Calculated properties

Q: What does DFT (r2SCAN) give for Mn impurity at the fcc-Cu Σ13(431)[1̄11] STGB (area per solute atom of 0.98 nm²) (remark: not checked against measurements)?
A: The segregation energy to the free surface, referenced to a substitutional solute in bulk Cu, without solute migration to another surface site after cleavage (negative favours segregation) is -0.18 eV.